Q: What does r2SCAN+rVV10 give for tetragonal SrTiO3(001) with SrO termination, initially bare, after uptake of 0.8 HBr/nm² (1.21 nm² cell) (remark: from a provisional projection)?
A: The initial-state average ICOHP of the back bonds to O left unbroken, for surface Sr that gains 1 added Br neighbours is -0.62 eV and the avg. ICOHP (Sr–O back bonds, intact), after modification, surface Sr bound to 1 added Br is -0.63 eV.